crystal	case	theory	remark	result
rutile TiO2 with 4 Ta for Ti and 1 Ti vacancy in 16 formula units	lowest arrangement found, stress-free, space group C2, the ideal rutile cell's axes a ≤ b	GGA-PBEsol	not checked against measurements; the rutile cell can't hold a distortion that may lower it	lattice constant a 4.653 Å; lattice constant b 4.653 Å; lattice constant c 2.961 Å; volume per formula unit 32.05 Å³; largest deviation of a cell angle from 90° 0.4 degrees
a-In–Ga–Zn–O with cation ratio In:Ga:Zn = 1:1:2	Zn atom (neighbours O at 1.98, 1.99 and 2.01 Å; H at 1.67 Å; nearest metal Zn at 2.73 Å; 1.67 Å from the defect) at an O vacancy holding one H (charge +1; as H on metal; the missing O was bonded to 1 In, 1 Ga and 2 Zn; nearest metals Zn at 1.9 Å, Zn at 1.9 Å, In at 2.3 Å, Ga at 2.9 Å and Ga at 3.6 Å)	LAK on r2SCAN geometries	such values missed their lab check; a learned potential made the glass	quadrupole coupling C_Q of ⁶⁷Zn 23.2 MHz; field-gradient asymmetry η 0.29
Cl-doped 2H-WS2 (P63/mmc) with 1.56% of S sites substituted (5.7×10²⁰ cm⁻³)	ordered uncharged dopants in a bulk layered crystal, r2SCAN+rVV10-optimized lattice of the undoped material, spin-orbit effects ignored	r2SCAN on r2SCAN+rVV10 geometries	the same calculation in HSE06 missed its lab check	optical effective mass (undoped host with as many electrons in rigid bands) 0.603 m_e; unscreened plasma energy (undoped host with as many electrons in rigid bands) 1.15 eV
Al(111) with a terrace F coverage of 8.2 nm⁻²	etch step *AlF + *F → AlF2(g) (the Al is an adatom, and takes F from the terrace), periodic surface cell, 1.10 nm² in area	RPBE//r2SCAN+rVV10	not checked against measurements; other bonds change too; the initial surface has a lower form; the open-shell product is less sure	reaction energy (to the separated products) 0.42 eV